Calculated properties

r²SCAN+rVV10 run on KBa2NpS5 (space group Immm) finished: calculated least direct gap = 0.73 eV, calculated band gap with spin-orbit coupling = 0.29 eV
HSE06 run on SrY2H8 (space group No. 71) finished: calculated least direct gap = 2.36 eV, calculated band gap with spin-orbit coupling = 1.70 eV
HSE06 run on Ge(PO4)(OH) (space group No. 14) finished: calculated least direct gap = 5.64 eV, calculated band gap with spin-orbit coupling = 5.64 eV
HSE06 run on YbBr3 (ytterbium(III) bromide) (space group No. 12) finished: calculated least direct gap = 2.52 eV
HSE06 run on ZnCrTeO6 (space group P-31c) finished: calculated least direct gap = 2.27 eV, calculated band gap with spin-orbit coupling = 2.21 eV
HSE06 run on K4MnO4 (space group No. 2) finished: calculated least direct gap = 2.49 eV
HSE06 run on ThOI (space group R-3m) finished: calculated least direct gap = 1.27 eV, calculated band gap with spin-orbit coupling = 0.98 eV, calculated least direct gap with spin-orbit coupling = 1.25 eV
HSE06 run on InSnSbS (space group No. 160) finished: calculated least direct gap = 0.96 eV, calculated band gap with spin-orbit coupling = 0.28 eV, calculated least direct gap with spin-orbit coupling = 0.73 eV
GW (G₀W₀@r²SCAN) run on ZnPt3O6 (space group No. 65) finished: calculated least direct gap = 1.24 eV, quasiparticle weight at valence top = 0.72, quasiparticle weight at conduction bottom = 0.76, calculated band gap with spin-orbit coupling = 1.08 eV, calculated least direct gap with spin-orbit coupling = 1.10 eV
HSE06 run on Ba3UN4 (space group No. 42) finished: calculated least direct gap = 1.82 eV, calculated band gap with spin-orbit coupling = 1.73 eV, calculated least direct gap with spin-orbit coupling = 1.73 eV
HSE06 run on NaLiNbBr6 (space group No. 163) finished: calculated least direct gap = 1.28 eV
HSE06 run on CuU3O10 (space group P-1) finished: calculated least direct gap = 3.25 eV, calculated band gap with spin-orbit coupling = 3.08 eV
r²SCAN+rVV10 run on CsLaZn2Br8 (space group R-3) finished: calculated least direct gap = 3.38 eV
HSE06 run on C2H4NaO6P (space group P2/c) finished: calculated least direct gap = 7.04 eV, calculated band gap with spin-orbit coupling = 6.96 eV
HSE06 run on TlBa2Nb3O10 (space group P4/mmm) finished: calculated least direct gap = 3.23 eV, calculated band gap with spin-orbit coupling = 2.82 eV, calculated least direct gap with spin-orbit coupling = 3.17 eV
r²SCAN+U run on MnTi(SO4)3 (space group No. 161) finished: calculated least direct gap = 1.91 eV